We ran BEEF-vdW on the (110) surface of Nb5In in P4/mmm (9.6 Å film) (remark: doubtful: it includes the strain energy of another functional's geometry) and found that its γ_surf is 1.97 J/m^2. When Mg3Ga(111) surface in Pm-3m (film thickness 7.5 Å) is calculated with GGA-PBEsol, the γ_surf is 0.65 J/m^2. We ran rMS-RPBEl on LaIrNi2(11-20) surface in R3m (film thickness 6.3 Å) (remark: doubtful: it includes the strain energy of another functional's geometry) and found that its γ_surf is 1.64 J/m^2. We ran GGA-PBEsol on Mn5ZnGa2(100) surface in I4/mmm (film thickness 5.6 Å) (remark: doubtful: the cells may be in different spin or electronic states, so their differences needn't come from the stated change) and found that its γ_surf is 2.10 J/m^2. We ran GGA-PBEsol on Hg3S2Se(11-20) surface in P3m1 (film thickness 4.2 Å) and found that its γ_surf is 0.17 J/m^2. When PbSn2SSe2(110) surface in I4/mmm (film thickness 11.8 Å) is calculated with PET-OMat-S (machine-learned potential), the γ_surf is 0.08 J/m^2. We ran DFT-LDA on TlCuF3(100) surface in I4/mcm (film thickness 5.9 Å) (remark: doubtful: it includes the strain energy of another functional's geometry) and found that its γ_surf is 0.42 J/m^2. We ran HSEsol on Zn4Al3(0001) surface in P6_3/m (film thickness 4.6 Å) (remark: doubtful: it includes the strain energy of another functional's geometry) and found that its γ_surf is 0.69 J/m^2. We ran r²SCAN on the (10-10) surface of U2Ni3Al in P63/mmc (8.9 Å film) (remark: doubtful) and found that its γ_surf is 1.80 J/m^2. When MoPd2(0001) surface in R-3m (film thickness 6.7 Å) is calculated with PET-OMAD-S (machine-learned potential), the γ_surf is 1.13 J/m^2. We ran HSE on Fe3B4(010) surface in Immm (film thickness 7.4 Å) (remark: doubtful: it includes the strain energy of another functional's geometry) and found that its γ_surf is 2.71 J/m^2. When moly disilicide(001) surface in Pnma (film thickness 4.2 Å) is calculated with GGA-PBEsol, the γ_surf is 2.82 J/m^2. When the (110) surface of ScPdNiGa in F-43m (4.3 Å film) is calculated with SevenNet-l3i5 (machine-learned potential), the γ_surf is 0.94 J/m^2. When the (010) surface of Ga2MnWO8 in Cmmm (10.0 Å film) is calculated with MACE-MPA-0 (machine-learned potential), the γ_surf is 0.26 J/m^2. We ran vdW-DF2 on niobium(IV) oxide(100) surface in P-1 (film thickness 8.3 Å) (remark: doubtful: it includes the strain energy of another functional's geometry) and found that its γ_surf is 0.93 J/m^2. When the (110) surface of Ir4RhAl5 in P4/mmm (4.2 Å film) is calculated with GGA-PBEsol, the γ_surf is 2.39 J/m^2. When sodium acid fluoride(001) surface in Pnnm (film thickness 8.6 Å) is calculated with HSE, the γ_surf is 0.30 J/m^2. We ran GGA-PBEsol on the (100) surface of Mg4PtCu in I422 (12.8 Å film) and found that its γ_surf is 1.22 J/m^2. We ran BEEF-vdW on scandium monotelluride(110) surface in P4/nmm (film thickness 8.4 Å) (remark: doubtful: it includes the strain energy of another functional's geometry) and found that its γ_surf is 0.42 J/m^2. When WRu3CoSi5(110) surface in P4mm (film thickness 4.1 Å) is calculated with r²SCAN, the γ_surf is 1.54 J/m^2. We ran GGA-PBEsol on CsCl2(010) surface in C2/m (film thickness 4.7 Å) and found that its γ_surf is 0.18 J/m^2. We ran GGA-PBEsol on RuPt2(001) surface in I4/mmm (film thickness 17.5 Å) and found that its γ_surf is 1.96 J/m^2. When Pd2Ni(001) surface in I4/mmm (film thickness 16.3 Å) is calculated with PBEsol+SOC, the γ_surf is 1.81 J/m^2. When Sc2Ni2Zn(010) surface in Immm (film thickness 5.1 Å) is calculated with SevenNet-l3i5 (machine-learned potential), the γ_surf is 1.37 J/m^2. We ran GGA-PBEsol on the (10-10) surface of La3RhPt2Sn3 in P-62m (13.1 Å film) and found that its γ_surf is 1.24 J/m^2. We ran r²SCAN on the (10-10) surface of TiAl2 in P63/mmc (4.4 Å film) and found that its γ_surf is 1.64 J/m^2. We ran BEEF-vdW on NiWP2(10-10) surface in P6_3/mmc (film thickness 14.4 Å) (remark: doubtful: it includes the strain energy of another functional's geometry) and found that its γ_surf is 1.80 J/m^2. We ran WC on the (010) surface of Ca2ZnNAs in P21/m (3.8 Å film) (remark: doubtful: it includes the strain energy of another functional's geometry) and found that its γ_surf is 1.01 J/m^2. When the (11-20) surface of NaBC in P63/mmc (5.6 Å film) is calculated with optB88-vdW (remark: doubtful: it includes the strain energy of another functional's geometry), the γ_surf is 1.73 J/m^2. When the (100) surface of TbAgTe2 in P-421m (6.9 Å film) is calculated with MACE-MPA-0 (machine-learned potential) (remark: not the ground state), the γ_surf is 0.29 J/m^2. When the (100) surface of LaZnRhGe2 in I-4m2 (8.3 Å film) is calculated with PET-OMat-S (machine-learned potential), the γ_surf is 0.99 J/m^2. When the (010) surface of Ga2O3 in Pbcn (7.5 Å film) is calculated with HSEsol (remark: doubtful: it includes the strain energy of another functional's geometry), the γ_surf is 1.76 J/m^2.